DFT results

r²SCAN+rVV10 gives the band of the antisymmetric deformation of CH3 bonded to Si (4 modes per cell) at the reacting site after the step O-H* + SiMe3(NMe2) → O-SiMe2(NMe2)* + CH4 on amorphous SiO2 surface with 4.1 OH groups per nm² (slab model with a cell area of 1.5 nm²) (remark: not checked against measurements; one small patch, and a learned potential made the glass; noisy force constants; the product may have lower forms) a surface-normal component of the infrared intensity per cell of 9.9 km/mol.
r²SCAN+rVV10 predicts that the band of the symmetric Si-H stretch of SiH3 bonded to Ge (one mode per cell) at the reacting site after the step SiH3Cl(g) → SiH3* + Cl* (at neighbouring atoms of two dimers in one row (bare Ge and bare Ge)) on Si (001) (2×1 phase, H-capped elsewhere) (slab model with a cell area of 2.4 nm²) (remark: not checked against measurements; this method's intensities are noisy on Si and Ge, and weak ones by twofold or more; the product may have lower forms) has a surface-normal component of the infrared intensity per cell of 18 km/mol.
r²SCAN+rVV10 predicts that the band of the umbrella of CH3 bonded to Si (2 modes per cell) at the reacting site after the step O-H* + SiMe2(NMe2)2 → O-SiMe2(NMe2)* + HNMe2 on hydroxylated m-HfO2(-111) surface (OH coverage: 2.3 nm⁻² terminal, 2.3 nm⁻² bridging) (slab model with a cell area of 1.3 nm²) (remark: not checked against measurements; the product may have lower forms) has a surface-normal component of the infrared intensity per cell of 32 km/mol.
r²SCAN+rVV10 predicts that the band of the bend of SiH bonded to three C (10 modes per cell) at the reacting site before the step Si-H* + MoO2Cl2 → Si-MoO2Cl* + HCl on 4H-SiC(0001) with each surface Si atom singly terminated by hydrogen (slab model with a cell area of 1.0 nm²) (remark: not checked against measurements) has a surface-normal component of the infrared intensity per cell of 0.0 km/mol.
GGA-PBEsol predicts that the band of the antisymmetric N-H stretch of weakly hydrogen-bonded NH2 bonded to Si (2 modes per cell) at the reacting site before the step N-H* + SiMe2(NMe2)2 → N-SiMe2(NMe2)* + HNMe2 on (0001)-oriented β-Si3N4 with 6.0 NH2 and 6.0 NH surface species per nm² (slab model with a cell area of 1.5 nm²) (remark: not checked against measurements; rough, from few k-points) has an IR band intensity per simulation cell (sum over both field directions parallel to the surface) of 70 km/mol.
r²SCAN+rVV10 predicts that the band of the wag of NH2 bonded to Al and Hf (mixed with the twist of NH2 bonded to Al and Hf; one mode per cell) at the reacting site after the step N-H* + HfCl4 → N-HfCl3* + HCl on AlN(10-10), with one NH2 on each top Al and one H on each top N (0.9 nm² cell) (remark: not checked against measurements; noisy force constants; the product may have lower forms) has a surface-normal component of the infrared intensity per cell of 38 km/mol.
r²SCAN+rVV10 predicts that the band of the Ge-S stretch of SH bonded to Ge (one mode per cell) at the reacting site after the step H2S(g) → SH* + H* (at two bonded surface atoms (bare Ge and bare Ge)) on Ge(110) slab with H atoms on the remaining surface sites (slab model with a cell area of 1.4 nm²) (remark: not checked against measurements; this method's intensities are noisy on Si and Ge, and weak ones by twofold or more; the product may have lower forms) has a surface-normal component of the infrared intensity per cell of 6.3 km/mol.
r²SCAN+rVV10 predicts that the band of the bend of OH bonded to two Al (the 2nd highest in wavenumber of 4 such; 2 modes per cell) at the reacting site before the step O-H* + O-MoF5* → (O)2MoF4* + HF (earlier: MoF6 binds at O-H and loses F as HF) on hydroxylated α-Al2O3(0001), with 15.3 bridging OH per nm² (1.4 nm² cell) (remark: not checked against measurements) has a surface-normal component of the infrared intensity per cell of 27 km/mol.